β-Si3N4, H_{N}, 2c (on the threefold axis) N site, neutral, H relaxed off the site by hybrid DFT (HSE06) (remark: its small supercell probably lowers the symmetry; rough, as an atom is too loosely held to be harmonic) -> stretching force constant between H and Si (the nearest Si among the neighbors of H and of its starting site) 20.1 eV/Å², stretching force constant between H and Si (the 2nd nearest Si among the neighbors of H and of its starting site) 0.1 eV/Å², stretching force constant between H and Si (the 3rd nearest Si among the neighbors of H and of its starting site) 0.7 eV/Å², stretching force constant between H and N (the nearest N among the neighbors of H and of its starting site) 2.2 eV/Å², stretching force constant between H and N (the 2nd to 3rd nearest N among the neighbors of H and of its starting site) 1.9 eV/Å²